hydroxyl-terminated α-Al2O3(0001) (15.3 μ-OH/nm²), band of the O-H stretch of hydrogen-bonded OH bonded to two Al and Ti (the lower in wavenumber of 2 such; one mode per cell) at the reacting site after the step O-SiMe3* + TiCl4 → O-TiCl3* + SiMe3Cl (earlier: SiMe3(NMe2) binds at O-H and loses NMe2 as HNMe2), slab model with a cell area of 1.4 nm² by r2SCAN+rVV10 (remark: such values missed their lab check in r2SCAN+rVV10; the product may have lower forms; rough for a hydrogen-bonded group) → anharmonic wavenumber ν̃_anh (Morse approximation) 3204 cm-1
HZO (Pc, #7), hafnium-site iron, overall spin moment 5 μB when the defect charge is +1, 6 μB when it is 0 by HISS (remark: the same atoms are lower as another defect; the spin is unsure; the host also self-traps holes; such values missed their lab check) → vertical photoionization energy for hole emission from charge state +1 2.27 eV